First-principles data

Task: estimate the DD-PBE0 on HSE06 geometries result for the (H_i–Ca_Ga) defect complex in GaN (charge +1, spin 1/2, about C1 symmetry, nucleus: Ga with 4 N at 1.91 to 1.98 Å, 1.98 Å from the atom with the most spin).
Answer: ⁶⁹Ga nuclear quadrupole coupling eQV_zz/h 23.4 MHz and N↑ − N↓ in the atom's Voronoi cell -0.004 electrons

Task: estimate the HSE06 result for Re on Ga's site in β-Ga2O3 (space group C2/m) (charge +2, spin 1, on the Ga site with 6 O at a mean 2.00 Å, about C1 symmetry, nucleus: Ga with 6 O at 1.90 to 2.19 Å, 3.18 Å from the atom with the most spin).
Answer: ⁶⁹Ga nuclear quadrupole coupling eQV_zz/h 13.5 MHz, electric field gradient asymmetry parameter 0.59, N↑ − N↓ in the atom's Voronoi cell 0.008 electrons, atomic s spin population ρ_s (PAW sphere) 0.005 electrons, p-projected spin magnetization within the atom's PAW sphere 0.004 electrons and d-orbital spin population in the atom's PAW sphere 0.001 electrons